Computed values

Compound; Symmetry; System; Theory; Formation energy from the elements [eV/atom]; expt.
CsSn2Br5; I4/mcm; -; HSEsol; -1.1; -
BaMg2(PO4)2; P-3; -; r2SCAN; -2.9; -
Cs4Au3F13; C2; -; PBEsol; -1.9; -
Ti2Ta3SiC4; P6_3/mmc; -; PBE; -0.7; -
V6Co16Si7; Fm-3m; -; r2SCAN; -0.3; -
CsFeSiO4; P6_3; -; PBE; -2.1; -
Cu4TiS4; I-42m; no spin; r2SCAN; -0.7; -
MnBr2; P2/m; -; r2SCAN+rVV10; -1.2; MnBr2 (hexagonal, P-3m1): formation enthalpy = -384.9 kJ/mol (298 K)
KBi2CuS4; Cmc2_1; -; r2SCAN+rVV10; -0.7; -
NaV3(BO3)2(CO3)2; P-1; -; r2SCAN; -2.2; -
Nb2VS4; Pc; -; r2SCAN+rVV10; -1.3; -
TlHg2SbTe4; C2; -; r2SCAN+rVV10; -0.2; -
Sr2LaTi2O7; I4mm; -; r2SCAN; -3.4; -
CuPt3AuS4; P2_1; -; PBEsol; -0.3; -
VO2(M1); P21/c; -; r2SCANh; -2.7; formation enthalpy = -342 kcal/mol for V2O4 (298 K)
Mn3Nb6O11; P-3m1; -; r2SCAN; -2.4; -
BaAu2S2; I41/amd; -; PBE; -1.0; -
Sc2CoNi; Fm-3m; -; PBE; -0.4; -
RbCaAs; P4/nmm; -; r2SCAN; -1.0; -
Mn3Fe2F12; R-3; -; r2SCAN+U; -2.8; -
LiLa2MnO6; P-1; -; r2SCAN; -2.9; -
SmLuP2; R-3m; -; r2SCAN; -1.8; -
VO(OH); Pc; -; r2SCAN+U; -2.0; -
Tl4HgSeS2; Ibam; -; r2SCAN+rVV10; -0.4; -